Task: estimate the r2SCAN + spin-orbit coupling result for MgSn₂O₃ [Pnma, no. 62].
Answer: undoped Seebeck coefficient α at 600 K (scattering rate ∝ DOS) -560 uV/K and undoped Seebeck coefficient α at 900 K (scattering rate ∝ DOS) -283 uV/K

Q: What does r2SCAN + spin-orbit coupling give for CoP3 [Im-3] (remark: The undoped crystal's own electrons and holes change the coefficient by 10 μV/K or more up to 10¹⁹ per cm³ at 300 K, up to 10¹⁹ at 600 K and up to 10²⁰ at 900 K, and the second set's often at heavier doping and lower temperature too. Those values hang on the overlap, and on giving electrons and holes the same relaxation time. r2SCAN can close a real gap. HSE06 gives these bands a gap of 0.17 eV)?
A: The undoped Seebeck coefficient α at room temperature (scattering rate ∝ DOS) is 48 uV/K, the undoped Seebeck coefficient α at 600 K (scattering rate ∝ DOS) is 44 uV/K and the undoped Seebeck coefficient α at 900 K (scattering rate ∝ DOS) is 42 uV/K.